Calculated properties

Calculations on UNi2B2C (I4/mmm) with DFT-r2SCAN yield a U spin moment magnitude (with SOC) of 1.38 μ_B.
Calculations on CoSF (P2/m) with DFT-r2SCAN yield a magnetization M of 0.00 μ_B/atom.
With DFT-HSE06, we obtain for LuTa7O19 (P-6c2) a calculated band gap Eg of 4.85 eV.
With r²SCAN+rVV10, we obtain for P₂Te₂S₉ (Cc, No. 9) an electron band mass of 2.60 m0.
With DFT-r2SCAN, we obtain for AlReGe (I4mm, No. 107) an energy above hull (E_hull) of 0.0 meV per atom, a cohesion energy of 5.27 eV atom⁻¹, a crystal density of 11.12 g/cm³ and a formation energy with SOC of -0.230 eV atom⁻¹.
Calculations on MoTmSr₂O₆ (C2/m, No. 12) with r²SCAN+U yield an effective mass of holes in the b direction of 4.2 m0, a mh* (10° from c) of 5.4 m0 and an effective hole mass along a direction tilted 10° from the normal to the b–c plane of 30 m0.
Calculations on BaRhSn (P4/nmm) with DFT-r2SCAN yield an E_f of -0.64 eV atom⁻¹.
With DFT-HSE06, we obtain for CsPbB₃F₁₂ (Cm, No. 8) a calculated band gap Eg of 8.54 eV.